DFT results

[r2SCAN+rVV10] SnGe8 (P-3, trigonal): mass density = 5.42 g/cm^3, energy relative to competing phases = 19 meV per atom, cohesive energy of the solid = 3.98 eV atom⁻¹
[r²SCAN] W2TaN3 (P3121, trigonal): mass density = 13.80 g/cm^3, energy relative to competing phases = 129 meV per atom, cohesive energy of the solid = 7.03 eV atom⁻¹, D(EF) = 0.10 per eV per atom
[r²SCAN] TlTe2 (I4/mcm, tetragonal): mass density = 7.22 g/cm^3, energy relative to competing phases = 62 meV per atom, cohesive energy of the solid = 2.34 eV atom⁻¹, D(EF) = 0.94 per eV per atom
[r²SCAN] Ga3Ni8LiO16 (P-4m2, tetragonal): mass density = 5.74 g/cm^3, energy relative to competing phases = 26 meV per atom, cohesive energy of the solid = 4.75 eV atom⁻¹, D(EF) = 0.18 per eV per atom